First-principles data

We ran GGA-PBEsol on the O₆Sr₂TiZr (100) surface [I4/m] (film thickness 11.2 Å) and found that its surface energy σ is 1.11 J/m^2. When the NbO₅V (010) surface [Cm] (film thickness 9.2 Å) is calculated with GGA-PBE (remark: doubtful: it includes the strain energy of another functional's geometry), the surface energy σ is 0.48 J/m^2. When the Li₂O₂Pd (010) surface [Immm] (film thickness 7.6 Å) is calculated with AM05 (remark: doubtful: it includes the strain energy of another functional's geometry), the surface energy σ is 0.75 J/m^2. When the B1 FRb (001) surface (film thickness 11.5 Å) is calculated with GGA-PBE, the surface energy σ is 0.14 J/m^2. When the hexagonal close-packed Ru (101̄0) surface (film thickness 14.0 Å) is calculated with r²SCAN (remark: doubtful: it includes the strain energy of another functional's geometry), the surface energy σ is 3.22 J/m^2. When the FeNi (100) surface [Pmmn] (film thickness 7.5 Å) is calculated with GGA-PBEsol, the surface energy σ is 2.68 J/m^2. When the 4H-SZn (112̄0) surface (film thickness 5.8 Å) is calculated with RPBE (remark: doubtful: it includes the strain energy of another functional's geometry), the surface energy σ is 0.40 J/m^2. We ran PET-MAD-S 1.6 (machine-learned potential) on the (311) surface of PdAl2 [Fm-3m] (3.6 Å film) and found that its surface energy σ is 1.65 J/m^2.